{"formula": "melt-quenched amorphous 39.2TiO₂–32HfO₂–25.8SiO₂–3.1Ta₂O₅ (mol%)", "xc": "r2SCAN", "remark": "a learned potential made the glass", "ε(0)": 16.859}
{"formula": "melt-quenched amorphous 84HfO₂–16ZrO₂ (mol%)", "xc": "r2SCAN", "remark": "a learned potential made the glass", "ε(0)": 19.136}
{"formula": "melt-quenched amorphous 70.8ZnO–12.4Ga₂O₃–16.9SiO₂ (mol%)", "xc": "r2SCAN", "remark": "a learned potential made the glass", "ε(0)": 10.887}
{"formula": "melt-quenched amorphous Si₀.₅Al₀.₃₈B₀.₁₂O₁.₀₂₆N₀.₄₈₃", "xc": "r2SCAN", "remark": "a learned potential made the glass", "ε(0)": 6.574}
{"formula": "melt-quenched amorphous Ge₃₁S₃₆Se₃₃", "xc": "r2SCAN", "remark": "a learned potential made the glass", "ε(0)": 6.703}
{"formula": "melt-quenched amorphous 66.7ZrO₂–18.2Ta₂O₅–12.1BaO–3La₂O₃ (mol%)", "xc": "r2SCAN", "remark": "a learned potential made the glass", "ε(0)": 21.896}
{"formula": "amorphous Si57Mg43 oxide", "xc": "r2SCAN", "remark": "a learned potential made the glass", "ε(0)": 6.450}
{"formula": "amorphous Al37Si37Hf26 oxide", "xc": "r2SCAN", "remark": "a learned potential made the glass", "ε(0)": 8.631}